DFT results

YRh4B4 [P42/nmc], r2SCAN structure / PBEsol / mean Fermi velocity vF 3.71 ×10⁵ m/s
the reaction Rh(CH2CHCH2)(CO)2* + O* → Rh(CH2CHCH)(CO)2* + OH* on Rh(211) / optB88-vdW//rev-vdW-DF2 (remark: this method puts whole depositions too far uphill) / ΔE of reaction with adsorbates at infinite separation -0.23 eV
wurtzite AlN with Sc on 33.3% of the cation sites, with the dopants confined to every second basal plane, stress-free, Al32Sc16N48 cell, single domain / r2SCAN+rVV10 / C11 311 GPa / C12 136 GPa / C13 132 GPa / C33 239 GPa / C44 90 GPa
non-crystalline In–Ga–Zn oxide with [In]:[Ga]:[Zn] = 1:1:2, O atom (bonded to 1 Ga and 2 Zn; 2.73 Å from the defect) at interstitial H (charge -1; as a hydroxyl; nearest metals Zn at 2.3 Å, Zn at 2.4 Å, In at 2.5 Å, Zn at 2.8 Å and Zn at 3.1 Å) / r2SCAN (remark: not checked against measurements; a learned potential made the glass; metals trap two of the electrons, and in HSE06 such forms are almost never as stable as charge +1; without the cell's charged background, about 0.2 eV higher per unit of positive charge; with the core hole its sign may differ) / O 1s binding energy shift in the initial-state approximation, relative to the O mean in the pristine film -0.30 eV / initial-state O 1s core-level shift (CLS) from the same atom's binding energy in the pristine structure -0.13 eV
CH3N(CH2)CH2* → CH3NCH2* + CH2* on Al/Sc-terminated Al3Sc(111) / r2SCAN+rVV10//rev-vdW-DF2 (remark: not checked against measurements) / ΔE of reaction with adsorbates at infinite separation -0.99 eV
first intermediate in the aqueous cleavage of the Si-Si bond of Si(SiH3)F2-SiH3 (a cluster model of silicon) by NH3, 3 further explicit waters, etchant at 1 mol/L, associative path; at this point: adduct / B3LYP-D4/C-PCM / Si(central)–Si(leaving) bond length 2.400 Å
4H hexagonal metallic silver, r2SCAN structure / HSE06 + Boltzmann transport with a constant mean free path (remark: not checked against measurements) / orbital magnetoresistance with the field perpendicular to the current (three-axis average, field × mean free path = 100 T nm) 0.51 % / orbital magnetoresistance with the field perpendicular to the current (three-axis average, field × mean free path = 1000 T nm) 9.3 % / three-axis-averaged longitudinal orbital magnetoresistance at Bλ = 100 T·nm 0.051 % / three-axis-averaged longitudinal orbital magnetoresistance at Bλ = 1000 T·nm 1.3 %
amorphous SiO2 bearing 4.1 Si-CH3 per nm², with adsorbed NF3, coverage 0.69 per nm², intact / HSE06-D3//r2SCAN+rVV10 (remark: not checked against measurements; one small patch, and a learned potential made the glass; at best metastable, as a reacted form is lower in r2SCAN+rVV10) / ΔE_ads (negative means binding) -0.20 eV
a free-standing (100) film of 6 cation layers cut from antipolar orthorhombic (Pbca) HfO2, indexed on a 10.0 × 5.2 × 5.0 Å cell, at +3% biaxial strain, bare / r2SCAN+rVV10 (remark: not checked against measurements; it may have no barrier to the lower form; only metastable; the k-mesh can miss a band edge) / electron affinity from the bulk CBM, averaged over both surfaces 3.40 eV
the transition state in the aqueous cleavage of the Si-Si bond of Si(SiH3)(OH)2-SiH3 (a cluster model of silicon) by H3PO4, 3 further explicit waters, etchant at 1 mol/L, direct path with no adduct; at this point: Si-O forms, Si-Si breaks and 3 H transfers / B3LYP-D4/C-PCM / Si(central)–Si(leaving) bond length 3.463 Å / imaginary frequency magnitude 42 cm-1 / Si-O distance (forming bond) 1.670 Å / bond angle between the attacking and departing groups 172 deg
Mo(110) (clean surface), C atom (in CH3; bonded to 3 H, and to 3 Mo of the surface) of the adsorbed product of the step InMe3 → InMe2* + Me*, coverage 0.89 per nm² / PBEsol ΔSCF on r2SCAN+rVV10 geometries (remark: not checked against measurements; the product may have lower forms) / C 1s CLS (ref.: C bonded to 3 H and In in InMe3 gas, WF of adsorbate-free surface added) -0.43 eV
SiO2/GaN stack with interfaces on the polar GaN faces, O atom (bonded to 1 H at 0.98 Å, 1 Si at 1.68 Å and 1 Ga at 1.92 Å; bonded to the added H; 2.9 Å into the amorphous SiO2 from the interface at the N face (000-1) of GaN) at interstitial H (charge +1; 3.6 Å into the amorphous SiO2 from the interface at the N face (000-1) of GaN) in a stack / PBEsol ΔSCF on HSE06 geometries (remark: atoms' shifts narrowly missed their lab check; one small model of the interface) / O 1s core-electron binding energy shift (ΔCEBE), zeroed at the interior average of the amorphous SiO2 film without the defect 1.80 eV / initial-state term of the O 1s XPS chemical shift, measured from the mean peak position within the amorphous SiO2 layer of the model without the defect 2.13 eV / O 1s CLS, screening part (ref. mean line inside defect-free a-SiO2) -0.33 eV
SiClI2(ads) on IrSi(011) (b < a < c setting) with outermost Si layer / rev-vdW-DF2 (remark: this method missed its lab check; some starts fell apart, so it may be short-lived) / formation energy relative to HCl(g), SiH4(g), HI(g) and H2(g) -4.11 eV
Pca2_1 ZrO2 (011) slab in vacuum (8 cation layers), polar axis c, 1×2 cell, with 1 × (F⁻ added on the positive face and O replaced by F on the negative face) per 76 Å² cell / r2SCAN+rVV10 (remark: not checked against measurements; includes the effect of the field from its faces' net charge; it may have no barrier to the lower form; only metastable) / slab excess energy over the bulk crystal and isolated HF and H2O at 0 K, divided by the combined area of both faces 1.487 J/m^2 / relative energy ΔE with the bulk m-phase (P21/c) and isolated HF and H2O at 0 K as reference states 473.6 meV per cation / excess energy over the most stable geometry identified for the same slab 11 meV per cation
β-Si3N4(0001) with 6.0 NH2 and 6.0 NH per nm², band of the scissor of NH2 bonded to Si (one mode per cell) at the reacting site after the step N-MoCl4* + NH3 → N-MoCl3(NH2)* + HCl (earlier: MoCl5 binds at N-H and loses Cl as HCl; one surface proton had also moved), 1.5 nm² cell / PBEsol (remark: not checked against measurements; the product may have lower forms) / infrared intensity I⊥ (per cell, field perpendicular to the surface plane) 16 km/mol
bare W(110) slab, (cyclopentadienyl)tris(dimethylamido)hafnium adsorbed on a full inhibitor layer of benzotriazole (bound by benzotriazole → C6H5N3*; 2.0 per nm²), less one molecule per cell,, 1.48 nm² cell / transition-state theory on optB88-vdW//r2SCAN+rVV10 (remark: not checked against measurements; with estimated vibrations) / Arrhenius activation energy of molecular desorption at 250 °C 2.08 eV / log10 of the rate coefficient for molecular desorption in s⁻¹ at 150 °C -0.7 / log10 of the rate coefficient for molecular desorption in s⁻¹ at 250 °C 4.0 / log10 of the rate coefficient for molecular desorption in s⁻¹ at 350 °C 7.2